First-principles data

crystal & space group & case & method & remark & result & lab value \\
\hline
SiGe & Pnma & - & GW (G0W0@PBEsol) & doubtful: the step to a band edge, which was taken from another method's bands, may not hold here & calculated band gap 0.72 eV & Si0.5Ge0.5 (alloy, amorphous): optical gap = 1.45 eV (film, hydrogenated a-Si,Ge:H, about 50 at.% Ge, glow discharge, Tauc plot) \\
Zr2HfSiO8 & Cmmm & - & r2SCAN meta-GGA & - & electron effective mass 0.83 mₑ & - \\
TiGa$_2$AlP$_4$ & Pm & - & r2SCAN meta-GGA & - & near-Fermi-level density of states (DOS, window half-width ≈ 0.2 eV) 0.363 states/eV per atom; degree of spin polarisation around E$_F$ 83.26 %; maximum atom-resolved spin moment 0.761 μB & - \\
AgGaOSe & R3m & - & DFT-LDA & - & enthalpy of formation -0.57 eV/atom & - \\
LiTaO$_3$ & R-3c & - & SevenNet-l3i5 (machine-learned potential) & - & VRH shear modulus G 89.51 GPa; Hill-averaged Young's modulus 224.5 GPa; elastic tensor component C$_{11}$ 274.7 GPa; elastic tensor component C$_{12}$ 77.14 GPa; elastic tensor component C$_{13}$ 104.4 GPa; elastic tensor component C$_{33}$ 247.8 GPa & LiTaO3 (R3c): Young's modulus = 200 GPa (approximate value); LiTaO3 (trigonal, R3c): shear modulus = 92.02 GPa (298 K, Hill average of single-crystal elastic constants) \\
SnSb$_7$ & R3m & - & MACE-MPA-0 (machine-learned potential) & - & bulk modulus 33 GPa & - \\
TiSi2O6 & C2 & +1.5% biaxial strain in the (001) plane, other dimensions held & PET-MAD-S 1.6 (machine-learned potential) & - & ΔE vs. the undeformed cell 1.408 meV per atom; average in-plane stress (tensile positive) 1.026 GPa & - \\
ErNi2B2C & I4/mmm & - & DFT (PBEsol) & - & enthalpy of formation -0.52 eV/atom & - \\